Computed values

1. isolated neutral O–Rh atom pair, lowest electronic state found, relative to the separate atoms: scalar-relativistic Hartree-Fock (remark: not checked against measurements) interaction energy (1 Å apart) 40.24 eV, interaction energy (1.1 Å apart) 23.38 eV, interaction energy (1.2 Å apart) 12.97 eV, interaction energy (1.3 Å apart) 6.718 eV, interaction energy (1.4 Å apart) 3.211 eV, interaction energy (1.5 Å apart) 1.469 eV
2. isolated neutral Se–Re atom pair, lowest electronic state found, relative to the separate atoms: scalar-relativistic Hartree-Fock (remark: not checked against measurements; lacks spin-orbit coupling, which matters here) interaction energy (1.6 Å apart) 14.26 eV, interaction energy (1.8 Å apart) 4.373 eV, interaction energy (2 Å apart) 0.313 eV, interaction energy (2.2 Å apart) -1.023 eV